Computed values

formula, space group, system, theory, QTAIM charge of the Mo atom with the defect in the +1 charge state [e]
α-quartz GeO2, "P3121, No. 152", interstitial Mo atom (Mo_i), r²SCAN, 2.52